Calculated properties

Within r²SCAN, monoclinic Li5CN3 [Cm, No. 8] is found to have an E_form of -0.6 eV atom⁻¹.